r2SCAN predicts that La2FeRu2 intermetallic (space group Immm) has an average QTAIM charge of La of 1.22 e, an average QTAIM charge of Fe of 0.02 e and an average QTAIM charge of Ru of -1.23 e.
r²SCAN+rVV10 predicts that Tm5Sb3 (thulium antimonide) (space group Pnma) has an average QTAIM charge of Tm of 1.22 e and an average QTAIM charge of Sb of -1.97 e.